Within transition-state theory on rev-vdW-DF2//r2SCAN+rVV10, the reaction Si2H6 → SiH2(SiH3)* + H* (opening one of the surface's Si-Ge bonds) on 2×1 reconstruction of the Si₀.₅Ge₀.₅ (100) surface terminated with one hydrogen per dimerized atom (surface cell area 1.22 nm², p = 10 Pa) (remark: this method missed its lab check on sticking probabilities; one random arrangement of the alloy; with estimated vibrations) is found to have a kB T² d ln k/dT for the reaction from the adsorbed state at 250 °C of 1.84 eV, a log10 k_fwd (k_fwd in s⁻¹, adsorbed reactant) at 250 °C of -5.0, a lg(k_rev/s⁻¹), T = 250 °C of -5.3 and a log10 of the reaction probability at 250 °C of -18.2.
Interstitial Cr in diamond-cubic Ge in Fd-3m (in the lowest form on its migration path) was studied in PBEsol (remark: the same calculation in r2SCAN missed its lab check), where its elastic dipole P at charge +1, Fermi level at the valence band maximum, with Pij = P δij (positive for expansion of the host) equals 4.8 eV.
wurtzite ZnO co-doped with Li (8.33% of cation sites) and Ga (8.33% of cation sites) (zero pressure, one Zn₄₀Li₄Ga₄O₄₈ SQS) was studied in r2SCAN+rVV10 (remark: not checked against measurements), where its clamped static relative permittivity perpendicular to the c axis equals 8.79 and its κ33 (static, fixed strain) equals 9.79.
Within rev-vdW-DF2, SiCl₃* → SiCl₂* + Cl* on Mo(321) (remark: this method missed its lab check; a reactant or product has no intact minimum; further bonds break past the saddle) is found to have an activation energy from the adsorbed reactant of 0.07 eV.
Within optB88-vdW//r2SCAN+rVV10, the reaction Hf(NO3)4 → HfN4O12* (with its ring open) at a full inhibitor layer of aniline (bound by aniline → C6H6N* + ½ H2; 5.4 per nm²) on clean Cu(111) surface (in-plane cell area 1.48 nm²) (remark: not checked against measurements; a surface atom is drawn up, over an unknown barrier) is found to have a ΔE, separated reactants → adsorbed products of -0.31 eV.
dissociative electron ionisation of an isolated IrF(NH₂) molecule into Ir(NH₂)⁺, atomic fluorine and 2 outgoing electrons was studied in B2GP-PLYP-D3(BJ)//ωB97X-D3(BJ) (remark: not checked against measurements; a ground state's spin is unsure; spin-contaminated), where its Eth (thermochemical, 0 K) equals 12.70 eV.
The etch step Cl2(g) → Cl (on 1 O) + Cl (on 1 Ti) (Cl2 breaking its Cl-Cl bond) on bare anatase TiO₂(101) (1.16 nm² slab cell) was studied in transition-state theory on rev-vdW-DF2//r2SCAN+rVV10 (remark: not checked against measurements), where its log10 of the rate per vacant site in s⁻¹ for barrier crossing from the gas phase, 1 Torr and 25 °C equals -5.6, its log10 of the rate per vacant site in s⁻¹ for barrier crossing from the gas phase, 1 Torr and 250 °C equals -2.2, its log10 of the rate per vacant site in s⁻¹ for barrier crossing from the gas phase, 1 Torr and 600 °C equals -0.3, its log10 k_ads→TS (s⁻¹) at 25 °C, adsorbed state as reactant equals -1.3, its log10 k_ads→TS (s⁻¹) at 250 °C, adsorbed state as reactant equals 4.4 and its log10 k_ads→TS (s⁻¹) at 600 °C, adsorbed state as reactant equals 7.4.
the reaction HCO* → CH* + O* on Si-terminated NbSi2(10-12) was studied in rev-vdW-DF2, where its d(C–O) at the transition state for the bond being cleaved equals 1.92 Å, its absolute value of the transition-state imaginary frequency, frozen slab equals 426 cm-1, its q_Bader(ads) at the TS equals -2.15 e and its zero-point energy correction to the forward activation energy equals -0.05 eV.